One P atom captured by the Al monovacancy in CuAl2 (#140) (P next to 2 Cu and 4 Al, including the vacancy's formation, P taken from P2 gas, removed Al referred to the pure element) was studied in RPBE on rescaled r2SCAN geometries (remark: not checked against measurements), where its energy of solution ΔE_sol (ZPE not included) equals -0.18 eV and its heat of solution with the ZPE correction calculated in r2SCAN equals -0.16 eV.

a single interstitial Rh atom in a-HfSiO4 (charge 0, mean over cells' lowest sites) was studied in PBEsol on r2SCAN geometries (remark: not checked against measurements; a learned potential made the glass), where its solution energy referenced to bulk Rh equals 3.04 eV and its solution energy relative to an isolated Rh atom equals -3.63 eV.

One Ar atom in amorphous SiO2 network (at one cell's lowest site, centred 3.12 Å from the nearest atom of the undisturbed glass, closest contact Ar to O 3.15 Å) was studied in rev-vdW-DF2 on r2SCAN+rVV10 geometries (remark: not checked against measurements; a learned potential made the glass), where its solution energy E_sol (gas-phase reference, negative = bound) equals -0.19 eV.

Within r2SCAN, vacancy-trapped oxygen in Ti (#194) (O next to 5 Ti, including the vacancy's formation, O taken from O2 gas) (remark: not checked against measurements; a site further from the vacancy may bind it more) is found to have an energy of solution ΔE_sol (ZPE not included) of -3.70 eV and a ZPE-corrected solution energy of -3.67 eV.

a single interstitial Ru atom in a-Al3O3N (charge +1, Fermi level at mid-gap, mean over cells' lowest sites) was studied in r2SCAN+rVV10 on r2SCAN geometries (remark: not checked against measurements; a learned potential made the glass), where its solution energy referenced to bulk Ru equals 3.63 eV and its solution energy relative to an isolated Ru atom equals -3.04 eV.

One He atom in OH-containing amorphous SiO2 (OH/Si molar ratio 1/6, cell composition Si36O75H6) (at one cell's lowest site, centred 3.2 Å from the nearest atom of the undisturbed glass, closest contacts He to O 3.20 Å and He to O 3.21 Å) was studied in rev-vdW-DF2 on r2SCAN+rVV10 geometries (remark: not checked against measurements; the glass is a bond-switching model), where its solution energy E_sol (gas-phase reference, negative = bound) equals -0.06 eV.

Within PBE0-D3(BJ) on r2SCAN+rVV10 geometries, one CO molecule in a-SiC:H with 42 at.% H (modeled as Si40C44H60) (at one cell's lowest site, centred 2.43 Å from the nearest atom of the undisturbed glass, closest contact C to H 2.40 Å) (remark: not checked against measurements; the glass is a bond-switching model; for the intact gas, which may also react with the glass) is found to have a solution energy E_sol (gas-phase reference, negative = bound) of -0.24 eV.

Within HSE06 on r2SCAN geometries, a single interstitial Mg atom in a-TiO2 (charge +2, Fermi level at mid-gap, mean over cells' lowest sites) (remark: not checked against measurements; a learned potential made the glass) is found to have a solution energy relative to an isolated Mg atom of -7.23 eV.

Interstitial C in ZrN (Fm-3m) (most stable site, C takes a site of N and pushes that atom out, C next to 1 N, host N displaced off the lattice sites, C taken from diamond) was studied in r2SCAN (remark: not checked against measurements), where its energy of solution ΔE_sol (ZPE not included) equals 3.99 eV.

Within RPBE on rescaled r2SCAN geometries, interstitial H in Ta2C (P-3m1) (most stable site, H taken from H2 gas) (remark: not checked against measurements) is found to have an energy of solution ΔE_sol (ZPE not included) of -0.11 eV and a heat of solution with the ZPE correction calculated in r2SCAN of 0.01 eV.

Within RPBE on rescaled r2SCAN geometries, N trapped at a vacancy of Au in AuAl2 (Fm-3m) (N next to 4 Al, including the vacancy's formation, N taken from N2 gas, removed Au referred to the pure element) (remark: not checked against measurements) is found to have an energy of solution ΔE_sol (ZPE not included) of 2.30 eV and a heat of solution with the ZPE correction calculated in r2SCAN of 2.30 eV.

Within r2SCAN, a single interstitial Ta atom in a-Ru50Ta50 (relaxed from the largest voids, mean over sites) (remark: not checked against measurements; a learned potential made the glass) is found to have a solution energy referenced to bulk Ta of 0.68 eV and a transition-state solution energy for the easiest hop, relative to bulk tantalum of 1.97 eV.